DFT results

formula; system; theory; remark; oxygen-17 isotropic hyperfine coupling (HFC) [MHz]; ¹⁷O hyperfine coupling A_xx (smallest-magnitude principal value) [MHz]; ¹⁷O hyperfine principal value (intermediate in magnitude) [MHz]; largest-magnitude ¹⁷O A-tensor principal component [MHz]
amorphous InGaZnO4 of low density (5.53 g/cm³); "O atom (neighbours Zn at 1.98 Å (which has 4 O), Zn at 2.02 Å (4 O), In at 2.17 Å (5 O), In at 2.18 Å (6 O); 2.42 Å from the defect) at interstitial H (charge 0; as H on metal; nearest metals Zn at 1.8 Å, Zn at 1.8 Å, Zn at 3.4 Å, Zn at 3.4 Å and Ga at 3.5 Å)"; LAK on r²SCAN geometries; "a learned potential made the glass; this form is never the stable one in HSE06"; -43.8; -29.7; -30.0; -71.6
amorphous In-Ga-Zn-O (In:Ga:Zn = 2:1:2); "O atom (neighbours Ga at 1.85 Å (which has 3 O), Ga at 1.88 Å (5 O), Zn at 2.11 Å (4 O), Zn at 2.14 Å (5 O); 3.43 Å from the defect) at an O vacancy (charge +1; the missing O was bonded to 1 In, 1 Ga and 1 Zn; nearest metals Ga at 1.9 Å, Zn at 2.1 Å, Zn at 2.6 Å, In at 3.0 Å and Ga at 3.7 Å)"; LAK on r²SCAN geometries; "not checked against measurements; a learned potential made the glass; this form is never the stable one in HSE06"; -34.5; -23.1; -23.5; -56.9
amorphous In-Ga-Zn-O (In:Ga:Zn = 5:1:3); "O atom (neighbours In at 2.15 Å (which has 5 O), In at 2.18 Å (5 O), Zn at 2.21 Å (5 O), In at 2.32 Å (5 O), In at 2.58 Å (6 O); 2.78 Å from the defect) at an O vacancy (charge +1; the missing O was bonded to 2 In and 2 Zn; nearest metals Zn at 1.7 Å, In at 2.1 Å, In at 2.2 Å, Zn at 2.9 Å and Zn at 3.4 Å)"; r²SCAN; "not checked against measurements; a learned potential made the glass; the structure isn't a minimum in HSE06; it may ionize in a larger cell; this form is never the stable one in HSE06"; -47.3; -37.4; -37.8; -66.8
Ga2O3 in the amorphous phase; "O atom (neighbours Ga at 1.85 Å (which has 5 O), Ga at 1.95 Å (5 O), Ga at 2.02 Å (5 O); H at 2.28 Å; 2.28 Å from the defect) at interstitial H (charge 0; as unbonded H; nearest metals Ga at 2.4 Å, Ga at 2.4 Å, Ga at 2.5 Å, Ga at 2.7 Å and Ga at 3.0 Å)"; r²SCAN; "a learned potential made the glass; this form is never the stable one in HSE06"; -28.4; -14.6; -15.1; -55.6
amorphous In-Ga-Zn oxide (In:Ga:Zn = 1:4:1); "O atom (neighbours Ga at 1.87 Å (which has 4 O), In at 2.11 Å (3 O), In at 2.17 Å (5 O); 3.24 Å from the defect) at an O vacancy (charge +1; the missing O was bonded to 1 In and 2 Ga; nearest metals In at 1.6 Å, Ga at 2.6 Å, Ga at 3.1 Å, Zn at 3.3 Å and Ga at 3.4 Å)"; HSE06 on r²SCAN geometries; "not checked against measurements; a learned potential made the glass; this form is never the stable one in HSE06"; -64.0; -55.4; -55.7; -81.0
amorphous oxide of In and Ga in the atomic ratio 1:2; "O atom (neighbours Ga at 1.82 Å (which has 3 O), In at 2.13 Å (6 O), In at 2.13 Å (5 O); 2.86 Å from the defect) at an O vacancy (charge +1; the missing O was bonded to 2 In and 1 Ga; nearest metals Ga at 1.7 Å, In at 2.0 Å, In at 2.3 Å, Ga at 3.4 Å and Ga at 3.4 Å)"; HSE06 on r²SCAN geometries; "not checked against measurements; a learned potential made the glass; this form is never the stable one in HSE06"; -53.6; -42.4; -43.1; -75.2
amorphous Ga-Zn oxide (Ga:Zn = 1:1); "O atom (neighbours Ga at 1.84 Å (which has 4 O), Ga at 1.86 Å (3 O), Zn at 2.02 Å (4 O); 3.1 Å from the defect) at an O vacancy (charge +1; the missing O was bonded to 2 Ga and 1 Zn; nearest metals Ga at 1.7 Å, Ga at 2.9 Å, Zn at 3.0 Å, Ga at 3.0 Å and Ga at 3.7 Å)"; LAK on r²SCAN geometries; "not checked against measurements; a learned potential made the glass; this form is never the stable one in HSE06"; -75.8; -65.2; -65.3; -96.8
amorphous In-Ga-Zn oxide (In:Ga:Zn = 2:1:1); "O atom (neighbours Ga at 1.91 Å (which has 4 O), Zn at 1.99 Å (4 O), Zn at 2.09 Å (4 O), In at 2.24 Å (5 O); 2.89 Å from the defect) at an O vacancy (charge +1; the missing O was bonded to 2 In and 2 Zn; nearest metals Zn at 2.2 Å, In at 2.2 Å, In at 2.3 Å, Zn at 2.5 Å and Zn at 3.5 Å)"; r²SCAN; "not checked against measurements; a learned potential made the glass; it may ionize in a larger cell; this form is never the stable one in HSE06"; -58.0; -51.7; -51.9; -70.3